Simulation summary

reaction SeBr2(g) + e⁻ → SeBr⁺(g) + Br⁻(g) + e⁻ by r2SCAN-D4//ωB97X-D3(BJ) (remark: not checked against measurements) → thermochemical threshold at 0 K 7.75 eV
gas-phase dissociative ionization e⁻ + In(tBu)2 → In(tBu) + tBu⁺ + 2 e⁻ by PBE0-D3(BJ)//ωB97X-D3(BJ) (remark: not checked against measurements) → thermochemical threshold at 0 K 7.39 eV
electron-impact fragmentation of Cu(CO)3 gas into the anion Cu(CO)2⁻ and the cation CO⁺ by ωB97M-V//ωB97X-D3(BJ) (remark: not checked against measurements) → thermochemical threshold at 0 K 14.38 eV
gas-phase dissociative electron attachment e⁻ + TiCpF2 → TiCpF + F⁻ by ωB97M-V//ωB97X-D3(BJ) (remark: not checked against measurements) → thermochemical threshold at 0 K 2.77 eV
the gas-phase dissociative electron attachment e⁻ + TeH(CF3) → Te(CF3)⁻ + H by B2GP-PLYP-D3(BJ)//ωB97X-D3(BJ) (remark: not checked against measurements) → thermochemical threshold at 0 K 0.08 eV
loss of Cl⁻ from FeCl(CO)3 on gas-phase electron attachment to leave neutral Fe(CO)3 by ωB97M-V//ωB97X-D3(BJ) (remark: not checked against measurements; a ground state's spin is unsure) → thermochemical threshold at 0 K 0.07 eV
the gas-phase ion-pair formation e⁻ + RhF2(NH2) → RhF2⁻ + NH2⁺ + e⁻ by ωB97M-V//ωB97X-D3(BJ) (remark: not checked against measurements; a ground state's spin is unsure) → thermochemical threshold at 0 K 10.39 eV
gas-phase dissociative ionization e⁻ + Ge(SMe)4 → Ge(SMe)3 + SMe⁺ + 2 e⁻ by ωB97M-V//ωB97X-D3(BJ) (remark: not checked against measurements) → thermochemical threshold at 0 K 12.30 eV
e + TaFCl4 → F + TaCl4+ + 2e (dissociative ionization, gas phase) by PBE0-D3(BJ)//ωB97X-D3(BJ) (remark: not checked against measurements) → thermochemical threshold at 0 K 12.37 eV
gas-phase dissociative ionization e⁻ + HfCp2Me → HfCpMe + Cp⁺ + 2 e⁻ by B2GP-PLYP-D3(BJ)//ωB97X-D3(BJ) (remark: not checked against measurements) → thermochemical threshold at 0 K 13.09 eV
loss of neutral SiH3 on electron ionization of gas-phase Bi(SiH3) to leave Bi⁺ and 2 free electrons by PBE0-D3(BJ)//ωB97X-D3(BJ) (remark: not checked against measurements; an atom's spin-orbit lowering may be too small) → thermochemical threshold at 0 K 9.40 eV
loss of F⁻ from C2F5Br on gas-phase electron attachment to leave neutral CF2BrCF2, parent molecule: bromopentafluoroethane by r2SCAN-D4//ωB97X-D3(BJ) (remark: not checked against measurements) → thermochemical threshold at 0 K 1.80 eV